Calculations on GeSi2O6 [C222] (+1.6% uniaxial strain along [001], other dimensions held) with PBEsol yield a nearest-neighbor distance averaged over all atoms of 1.646 Å.
With PBEsol, we obtain for KLi4NbO5 [P-1] (+3% biaxial strain in the (001) plane, other dimensions held) a nearest-neighbor distance averaged over all atoms of 2.014 Å, a minimum first-shell coordination distance d_min of Li of 1.950 Å and a maximum distance from Li to its first-shell neighbors of 2.195 Å.
Calculations on Sr2HfTiO6 [Amm2] (-3% biaxial strain in the (001) plane, other dimensions held) with PBE yield a nearest-neighbor distance averaged over all atoms of 2.064 Å, a minimum first-shell coordination distance d_min of Hf of 1.997 Å and a maximum distance from Hf to its first-shell neighbors of 2.039 Å.
Calculations on trigonal Mo4S7Se [P3m1] (-4.5% biaxial strain in the (0001) plane, other dimensions held) with PBE+D3(BJ) yield a nearest-neighbor distance averaged over all atoms of 2.381 Å, a minimum first-shell coordination distance d_min of S of 2.364 Å and a maximum distance from S to its first-shell neighbors of 2.373 Å.
With PBEsol, we obtain for trigonal ZnAgLaAs2 [P3m1] (+5.4% shear strain between [1-100] and [0001]) a nearest-neighbor distance averaged over all atoms of 2.661 Å, a minimum first-shell coordination distance d_min of As of 2.579 Å and a maximum distance from As to its first-shell neighbors of 2.679 Å.
Calculations on H [I4/mmm] (+2.4% uniaxial strain along [001]) with rev-vdW-DF2 (remark: doubtful) yield a nearest-neighbor distance averaged over all atoms of 0.751 Å.
With PBE+D3(BJ), we obtain for tetragonal HgCdBr4 [P-4m2] (+1.5% biaxial strain in the (001) plane, other dimensions held) a nearest-neighbor distance averaged over all atoms of 2.658 Å, a minimum first-shell coordination distance d_min of Cd of 2.642 Å and a maximum distance from Cd to its first-shell neighbors of 2.642 Å.
With PBE, we obtain for Ta2W3MoN6 [Amm2] (+4.5% uniaxial strain along [010], other dimensions held) a nearest-neighbor distance averaged over all atoms of 2.212 Å, a minimum first-shell coordination distance d_min of N of 2.186 Å and a maximum distance from N to its first-shell neighbors of 2.268 Å.